With r²SCAN ΔSCF on r²SCAN+rVV10 geometries, we obtain for a surface Ni atom (bonded to 5 Si, and to Cl and Nb of the adsorbate; 0.3 Å above the adsorbate-free surface's top heavy atom) beside reacted NbCl5 (split into Cl3Nb (on Ni and Si), Cl (on Si) and Cl (on Ni and Si)) on clean NiSi(010) surface (indexed in Pnma with b as the shortest axis) (coverage = 0.89/nm2) (remark: its lab check passed, but had no case like this; the thin slab distorts; the surface is metastable, as it has a lower form; other products may be lower) a Ni 2p3/2 core-level shift with respect to the substrate line of -0.94 eV, an initial-state component of the Ni 2p3/2 binding energy shift with respect to the substrate line of -0.83 eV and a final-state relaxation term in BE(Ni 2p3/2) − BE(substrate Ni 2p3/2) of -0.11 eV.